{"formula": "non-crystalline In-Ga oxide of metal composition In:Ga = 1:2", "case": "H atom (of a hydroxyl; nearest O at 1.008 and 1.63 Å; its O has Ga at 1.87 Å (which has 4 O), Ga at 2.20 Å (5 O), Ga at 2.31 Å (5 O)) at interstitial H (charge +1; as a hydroxyl; nearest metals Ga at 2.2 Å, Ga at 2.4 Å, Ga at 2.7 Å, Ga at 2.7 Å and Ga at 2.8 Å)", "xc": "HSE06 on r2SCAN geometries", "remark": "such values missed their lab check, which had only other elements; a learned potential made the glass; includes a lasting rearrangement of the glass", "²H quadrupole coupling constant C_Q [MHz]": 0.175, "asymmetry η_Q of the quadrupole coupling tensor": 0.12}